First-principles data

PBE run on Hf4ZrTiN6 in C2/m, No. 12 (remark: doubtful: it includes the strain energy of another functional's geometry) finished: energy of mixing from Hf2ZrN3 and Hf2TiN3 in the Immm structure = 3.769 meV/atom